Simulation summary

Bi₂CaS₄ [R-3m] was studied in a calculation of effective masses (r2SCAN on HSE06+D3's structure, without spin-orbit coupling), where its lightest principal electron mass equals 0.23 m₀, its electron DOS mass equals 0.83 m₀, its vertical energy gap from the conduction band edge to the next band up equals 0.33 eV, its minimum interband spacing to the next-higher band over near-edge electron states equals 0.22 eV, its energy separation between the CBM and the opposite-spin conduction band edge equals 0.00 eV and its avg. mh* equals 0.64 m₀.

kesterite Ag₂GeS₄Zn was studied in a calculation of effective masses (r2SCAN on HSE06's structure, without spin-orbit coupling), where its lightest principal electron mass equals 0.19 m₀, its maximum directional electron effective mass equals 0.20 m₀, its electron DOS mass equals 0.19 m₀, its vertical energy gap from the conduction band edge to the next band up equals 1.65 eV, its minimum interband spacing to the next-higher band over near-edge electron states equals 1.57 eV and its energy separation between the CBM and the opposite-spin conduction band edge equals 0.00 eV.

Ba₂Bi₂O₅ [P2₁/c] was studied in DFT (r2SCAN), where its lightest principal electron mass equals 0.45 m₀, its maximum directional electron effective mass equals 0.77 m₀, its vertical energy gap from the conduction band edge to the next band up equals 1.11 eV, its minimum interband spacing to the next-higher band over near-edge electron states equals 0.95 eV, its energy separation between the CBM and the opposite-spin conduction band edge equals 0.00 eV and its minimum eigenvalue of the hole effective-mass tensor equals 1.45 m₀.

Within r2SCAN+U, neodymium orthoferrite (FeNdO₃) is found to have a lightest principal electron mass of 2.84 m₀, a maximum directional electron effective mass of 8.93 m₀, a vertical energy gap from the conduction band edge to the next band up of 0.11 eV, a minimum interband spacing to the next-higher band over near-edge electron states of 0.02 eV, an energy separation between the CBM and the opposite-spin conduction band edge of 0.00 eV and a minimum eigenvalue of the hole effective-mass tensor of 1.31 m₀.

BeMgP₄Si₂ [I-4] was studied in DFT (r2SCAN), where its lightest principal electron mass equals 0.32 m₀, its maximum directional electron effective mass equals 0.70 m₀, its vertical energy gap from the conduction band edge to the next band up equals 0.93 eV, its minimum interband spacing to the next-higher band over near-edge electron states equals 0.89 eV, its energy separation between the CBM and the opposite-spin conduction band edge equals 0.00 eV and its minimum eigenvalue of the hole effective-mass tensor equals 0.63 m₀.

Bi₄O₁₁Ta₂ [P-1] was studied in DFT (r2SCAN), where its lightest principal electron mass equals 1.57 m₀, its maximum directional electron effective mass equals 20.76 m₀, its electron DOS mass equals 4.43 m₀, its vertical energy gap from the conduction band edge to the next band up equals 0.15 eV, its minimum interband spacing to the next-higher band over near-edge electron states equals 0.01 eV and its energy separation between the CBM and the opposite-spin conduction band edge equals 0.00 eV.

Within DFT (r2SCAN), BeTe [F-43m] is found to have a lightest principal electron mass of 0.38 m₀, a maximum directional electron effective mass of 0.38 m₀, a vertical energy gap from the conduction band edge to the next band up of 0.63 eV, a minimum interband spacing to the next-higher band over near-edge electron states of 0.63 eV, an energy separation between the CBM and the opposite-spin conduction band edge of 0.00 eV and a minimum eigenvalue of the hole effective-mass tensor of 0.41 m₀.